First-principles data

Calculations on the (0001) surface of Mn3N2 (space group R-3c) (9.1 Å film) with r2SCAN yield a mean nearest-neighbour (NN) spacing of 1.901 Å, a vertical distance between the film's topmost and bottommost nuclei of 8.604 Å and a closest atom–atom distance of 1.819 Å. With r2SCAN, we obtain for Rh incorporated on the In sublattice in indium germanate (In2Ge2O7) (space group Fd-3m) (substitution level 1/8) a ΔE_sub of 3.84 eV. Calculations on Bi incorporated on the Hf sublattice (next to 2 S, 1 Se and 3 Te) in Hf3S2SeTe3 (space group Cm) (substitution level 1/9) with r2SCAN+D3(BJ) yield a ΔE_sub of 3.55 eV. Calculations on Hg2Zn3Te5 (space group I-4m2) with PBEsol yield a lattice parameter a of 4.408 Å, a lattice parameter c of 31.39 Å, a D_calc of 6.728 g/cm^3, a mean nearest-neighbour (NN) spacing of 2.690 Å and a closest atom–atom distance of 2.641 Å. With PBEsol, we obtain for Nb2Au (space group I4/mcm) a mean density of states in a window of roughly ±0.4 eV centred on E_F of 1.014 states/eV per atom. With TM, we obtain for a neutral interstitial H atom in Ta4VCrC4 (space group R-3m) (simulation box of 40 atoms) a mean density of states in a window of roughly ±0.4 eV centred on E_F of 0.467 states/eV per atom, a spin polarisation in the vicinity of the Fermi level of 25.96 %, a total magnetic moment per cell of 7.403 μB and a highest spin magnetic moment among all atomic sites of 1.963 μB. Calculations on a neutral Se vacancy (site 4 of 8) in Cd5Zn3Se8 (space group P3m1) (48-atom cell, from the pure elements) with HSE06 yield a ΔE_f of 2.93 eV. With rMS-RPBEl, we obtain for a sheet of Pt3TeS4Se (space group R3) (number of layers: 2) (remark: doubtful) an EA of 3.78 eV. Calculations on the Ti2Mo3(1 0 0) surface (space group C2/m) (t_film = 19.0 Å) with r2SCAN yield a theoretical E_g of 0.00 eV. With HSE06, we obtain for Al substituting for Si in CaRh2Si2 (space group I4/mmm) (1 in 10) a ΔE_sub of 0.45 eV. With PBEsol+DMFT, we obtain for MgCoCrS4 (space group Imma) a largest long-lived d-shell local moment in the paramagnetic state of 3.105 μB and a largest unscreened (instantaneous) d-shell local moment of 3.317 μB. Calculations on double perovskite La2FeCoO6 (space group R-3) with HSE06 yield a lattice parameter a of 5.478 Å, a lattice parameter c of 13.17 Å, a D_calc of 7.112 g/cm^3, a mean nearest-neighbour (NN) spacing of 2.023 Å and a closest atom–atom distance of 1.914 Å. With PBEsol, we obtain for Nb2Ir9Rh (space group P4/mmm) a mean density of states in a window of roughly ±0.4 eV centred on E_F of 0.791 states/eV per atom. With PBEsol, we obtain for zircon-type ytterbium arsenate (remark: 4f levels left out) a theoretical E_g of 3.68 eV. With HLE16, we obtain for the orthorhombic-II hafnium oxide(0 1 0) surface (t_film = 9.9 Å) an EA of 5.15 eV. When HfO2 (phase not stated) is measured, the electron affinity is 2.5 eV. Calculations on a (110) film of LaPt (with a thickness of about 13 Å) with HSE06 yield a theoretical E_g of 0.00 eV. Calculations on a neutral Nb antisite on the Cr site in Nb2Cr3Al (space group R-3m) (24-atom cell, chemical potentials of the pure elements) with HSE06 (remark: doubtful: it includes the strain energy of another functional's geometry) yield a ΔE_f of -0.55 eV. With r2SCAN+D3(BJ)-ATM, we obtain for a neutral N vacancy (site 1 of 4) in Y6ScAlN8 (space group P2/m) (32-atom cell) a theoretical largest eigenvalue gap in the neighborhood of the Fermi level of 0.530 eV and a theoretical ε(lowest unoccupied) − ε(highest occupied) of 0.000 eV. Calculations on a neutral W-site vacancy (site 1 of 2) in W2MoVSe8 (space group Pmm2) (24-atom cell, chemical potentials of the pure elements) with r2SCAN (remark: doubtful: it includes the strain energy of another functional's geometry) yield a ΔE_f of 4.93 eV. With PET-OMat-S (machine-learned potential), we obtain for Ba3Ag2Sn2 (space group C2/m) a mean atomic volume of 36.5 Å³ per atom. With r2SCAN, we obtain for NbW3Ni4Ge4 (space group Pm) a mean atomic volume of 13.6 Å³ per atom. Calculations on Sn substituting for In (site 6 of 7) in In7P4As2Sb (space group Imm2) (1 in 14) with PBEsol yield a theoretical ε(lowest unoccupied) − ε(highest occupied) of 0.000 eV. Calculations on Pb incorporated on the Pt sublattice (site 2 of 2) in Pt2Cu4Al9 (space group R3) (substitution level 1/4) with r2SCAN+SOC yield a ΔE_sub of 5.79 eV. With SCAN+rVV10, we obtain for the TiTaAl4(0 1 0) surface (space group Cmcm) (t_film = 6.1 Å) (remark: doubtful: it includes the strain energy of another functional's geometry) a specific surface energy of 2.09 J m⁻².